## Cd4SSeTe2 [P-4m2], neutral H interstitial, 32-atom cell, from the pure elements
r2SCAN+SOC results
remark: doubtful: it includes the strain energy of another functional's geometry
energy of formation: 1.7 eV